Calculated properties

At the r2SCAN+rVV10 level, the FeCo(110)/HfRu(110) interface shows an interfacial work of separation of 4.50 J m-2, a minimum distance across the interface d_min of 2.57 Å and a Φ(FeCo) − Φ(HfRu) of 0.574 eV.

At the r2SCAN+rVV10 level, I4/mcm Hf2Ge(101) on P63/mmc Zr2InN(0001) shows an interfacial work of separation of 3.32 J m-2, a minimum distance across the interface d_min of 2.64 Å and a Φ(Hf₂Ge) − Φ(Zr₂InN) of -1.01 eV.

According to r2SCAN+rVV10, the SmRh(111)/Ru(0001) interface has an interfacial work of separation of 3.70 J m-2, a minimum distance across the interface d_min of 2.69 Å and a Φ(SmRh) − Φ(Ru) of -1.50 eV.

At the DFT (r2SCAN) level, the (112̄2) surface plane of CaAgTl [P6̄m2] shows a surface energy per unit area of 0.68 J m-2.

According to r2SCAN+rVV10 with HSE06 band edges, a HfNCl/PtTeSe heterobilayer (remark: this method failed a lab check: barrier for holes) has a valence band offset ΔEv (positive if lower in HfNCl) of 1.80 eV.

According to r2SCAN+rVV10, the KLaS₂(0001)/Si(111) interface, lattice match 2 has a minimum distance across the interface d_min of 3.26 Å.

In the lab, Fe3C (Pnma) shows a saturation moment per atom of 1.2 μB (cementite, 291 K, average per Fe atom at 18 C). According to DFT (r2SCAN), cementite (iron carbide) has a net magnetization of 1.75 μB/atom.

At the r2SCAN+rVV10 level, the TiC(100)/RuO₂(110) interface shows an interfacial work of separation of 2.98 J m-2, a minimum distance across the interface d_min of 1.40 Å and a Φ(TiC) − Φ(RuO₂) of -0.840 eV.

At the DFT (r2SCAN) level, Zr2Se [P63/mmc] (remark: the crystal is unstable) shows an energy released on reaction with solid magnesium of 0.10 eV per Mg atom.

According to r2SCAN+rVV10, P-3m1 SrZn2As2(10-11) on Fddd SrN6(011) has an interfacial work of separation of 0.352 J m-2, a minimum distance across the interface d_min of 2.22 Å and an interface dipole potential of 0.309 eV.

According to DFT (r2SCAN), HgCd2 [I4/mmm] has a net magnetization of 0.00 μB/atom.

According to r2SCAN+rVV10, the Pt(110)/Ag₂MoO₄(110) interface has a minimum distance across the interface d_min of 2.06 Å and an interface dipole potential of 0.202 eV.

At the r2SCAN+rVV10 level, Fm-3m Cs2PbCl6(100) on I4/mmm Ca4Sb2O(001) shows an interfacial work of separation of 0.274 J m-2, a minimum distance across the interface d_min of 2.63 Å and an interface dipole potential of 0.684 eV.

At the r2SCAN+rVV10 level, the NiAs(101̄1)/NiSi(001) interface shows an interfacial work of separation of 2.97 J m-2, a minimum distance across the interface d_min of 2.23 Å and a Φ(NiAs) − Φ(NiSi) of 0.00546 eV.

According to r2SCAN+rVV10 with HSE06 band edges, Fm-3m NbN(100) on P21 HfZrO4(001) [ferroelectric hafnia (100)] (remark: this method failed a lab check: a barrier's change between two metals on one substrate) has an n-type SBH of 1.30 eV and a p-type SBH of 4.42 eV.

At the r2SCAN+rVV10 with HSE06 band edges level, a CdBr₂/WTeSe heterobilayer (remark: this method failed a lab check: barrier for holes) shows a valence band offset ΔEv (positive if lower in CdBr₂) of 2.50 eV.

At the r2SCAN+rVV10 level, the ZnP₂(001)/Si₂CN₄(100) interface shows an interfacial work of separation of 0.954 J m-2, a minimum distance across the interface d_min of 1.68 Å and an interface dipole potential of -0.886 eV.

At the r2SCAN+rVV10 level, I4/mmm Ba2ZrS4(001) on Pnma YAlO3(100) shows an interfacial work of separation of 1.26 J m-2, a minimum distance across the interface d_min of 2.56 Å and an interface dipole potential of -0.909 eV.

At the r2SCAN+rVV10 level, R3m MoS2(0001) on Pnnm PtO2(110) shows an interfacial work of separation of 0.505 J m-2, a minimum distance across the interface d_min of 2.65 Å and an interface dipole potential of -1.51 eV.

According to r2SCAN+rVV10, the PdSe₂(001)/SrMg₂Bi₂(0001) interface has an interfacial work of separation of 0.582 J m-2, a minimum distance across the interface d_min of 2.65 Å and an interface dipole potential of 0.589 eV.

At the r2SCAN+rVV10 with HSE06 band edges level, InP(110)/Sb₂Se₃(100) shows a valence band offset ΔEv (positive if lower in Sb₂Se₃) of 0.683 eV and a conduction band offset ΔEc (positive if lower in Sb₂Se₃) of 0.724 eV.

According to HSE06+SOC, In0.0625Ga0.9375As/Al0.4375Ga0.5625As0.8125Sb0.1875 on GaAs(001) has a conduction band offset ΔEc (positive if lower in In₀.₀₆₂₅Ga₀.₉₃₇₅As) of 0.394 eV, a valence band offset ΔEv (positive if lower in Al₀.₄₃₇₅Ga₀.₅₆₂₅As₀.₈₁₂₅Sb₀.₁₈₇₅) of -0.0399 eV, a computed energy gap of In₀.₀₆₂₅Ga₀.₉₃₇₅As of 1.19 eV and a computed energy gap of Al₀.₄₃₇₅Ga₀.₅₆₂₅As₀.₈₁₂₅Sb₀.₁₈₇₅ of 1.55 eV.

At the r2SCAN+rVV10 level, the Hf₂Si(101)/Cu(110) interface, lattice match 4 shows an interfacial work of separation of 3.73 J m-2, a minimum distance across the interface d_min of 2.25 Å and a Φ(Hf₂Si) − Φ(Cu) of -0.985 eV.

According to r2SCAN+rVV10, Fm-3m TbAs(100) on Fm-3m Na2O(110) has a minimum distance across the interface d_min of 2.14 Å and an interface dipole potential of 2.51 eV.